First-principles data

HfO2 (Pca21), C on O's site next to a vacancy of O, charge +3, spin 1/2, on the O site with 3 Hf at a mean 2.10 Å and the O site with 4 Hf at a mean 2.18 Å, about C1 symmetry, nucleus: Hf with 6 O at 2.03 to 2.22 Å and 1 C at 2.32 Å, 2.32 Å from the atom with the most spin / DD-PBE0 on HSE06 geometries (remark: the electron may be partly the host's own; the isotropic part lacks core polarization) / isotropic component of the ¹⁷⁷Hf hyperfine tensor: -11.7 MHz / ¹⁷⁷Hf anisotropic hyperfine parameter b (A∥ = a + 2b): 2.23 MHz
polar Pca2₁ HfO₂ containing Sc on 6.25% of cation sites together with compensating O-site vacancies on 1.56% of O sites, epitaxially strained to the (111) plane of the polar phase at +1% biaxial strain, in its own lowest-energy orientation, single Hf₃₀Sc₂O₆₃ SQS / HSE06 on r2SCAN+rVV10 geometries (remark: not checked against measurements) / highest occupied state relative to that of the polar Pca2_1 film (anion alignment): 0.00 eV / CBM position referenced to the CBM of the polar Pca21 film, using anion alignment: 0.00 eV